First-principles data

compound  space group  case  functional  result
Sr2HgS3  Cmcm  -  DFT (r2SCAN)  volume 27.6 Å³/atom
Sc2Sn3I8Br4  P-1  -  r2SCAN+rVV10  energy of formation -1.08 eV/atom
Co2TaAl  Fm-3m  compare: mixture  LDA against the same mixture  energy in LDA above the mixture of its competing phases -66 meV per atom
Li2TiSiO5  P-1  -  DFT (r2SCAN)  bulk modulus 116 GPa
NaAuS  Fddd  -  r2SCAN+rVV10  volume 22.2 Å³/atom
Rb2MgCdBr6  P4/m  gap: HSE06  the Bethe-Salpeter equation (on r2SCAN's bands)  binding energy of the lowest singlet exciton by the Bethe-Salpeter equation 0.427 eV; height of the first bright exciton above the lowest singlet 0.000 meV; total oscillator strength of the first bright exciton 0.73 per nm³; best-polarised oscillator strength of the first bright exciton 1.1 per nm³
Li3U2N5  Cmmm  -  DFT (PBE)  density 7.11 g/cm³; energy above competing phases -115 meV/atom; cohesive energy 5.49 eV/atom
Cs4BaU3O12  R-3m  -  DFT (r2SCAN)  net moment 0.00 μB/atom
TaWOs  P4mm  -  DFT (r2SCAN)  bulk modulus 301 GPa
RbMnO2  Cmcm  -  r2SCAN+rVV10  density 3.85 g/cm³; cohesive energy 4.45 eV/atom
Na2HgS2  C2/m  -  DFT (r2SCAN)  volume 25.2 Å³/atom
Sr2CaBr6  Pnnm  -  DFT (r2SCAN)  energy of formation -2.37 eV/atom
YOI  P4/nmm  -  r2SCAN+D4  net moment 0.00 μB/atom
KCuThSe3  Cmcm  -  DFT (r2SCAN)  calculated least direct gap 1.98 eV
PtCuBe2  P4/mmm  -  DFT (r2SCAN)  volume 10.6 Å³/atom
CsW2Cl7  I4/mmm  -  r2SCAN+U+rVV10  largest atomic moment 1.68 μB; magnetisation 0.00 T; lead of parallel spins over the best other order -23 meV per magnetic atom